Computed values

compound, functional, total energy change from the initial state [eV]
"Si: the Si(001) surface with 1 Cl, 1 P, 1 Si and 2 H added, structure a4ad20", PBEsol, -2.83